DFT results

Zn6S5Se [P31m, trigonal] by B3PW91 → calculated band gap 3.6 eV
InBiCa2S5 [Cmc21, orthorhombic] by GAM → calculated band gap 1.9 eV
Ga2CdHf [P4/mmm, tetragonal] by MS-PBEl → calculated band gap 0.0 eV
HfNa2Cs2Se4 [C222, orthorhombic], on the lattice of Cs2Na2HfTe4 by PBE0 → calculated band gap 3.8 eV
MnTl2F4 [I4/mmm, tetragonal], on the lattice of Cs2MnF4 by hybrid DFT (HSE06) → calculated band gap 3.1 eV
WCrP8 [C2, monoclinic] by PBEsol+DMFT → calculated band gap 0.0 eV
Cu3Pt6WMo2 [Cmmm, orthorhombic], +2% biaxial strain in the (001) plane, other dimensions held by HISS → calculated band gap 0.0 eV
ordered Mg0.4Cd0.2Zn0.4Te [I-4m2, tetragonal] by MN15 → calculated band gap 3.1 eV
ordered Cd0.25Hg0.25Zn0.5S [Pm, monoclinic] by evGW@r²SCAN → calculated band gap 2.3 eV
MnRhCoAl [P42/mmc] by hybrid DFT (HSE06) → calculated band gap 0.0 eV
CBrN [R3m] by TASK → calculated band gap 6.6 eV
HgInBr4 [P-1] by GW (G₀W₀@r²SCAN) → calculated band gap 4.1 eV
GaNiZr4N2 [P-6m2, hexagonal], -1.5% biaxial strain in the (0001) plane by DFT-PBEsol → calculated band gap 0.0 eV
GeH4 [P212121, orthorhombic] by hybrid DFT (HSE06) → calculated band gap 7.1 eV
Pb3P2Se6 [P-3], +1% uniaxial strain along [1-100] by DFT-PBEsol → calculated band gap 0.5 eV
Ta6HfRu [Fmmm] by v2-sregTM → calculated band gap 0.0 eV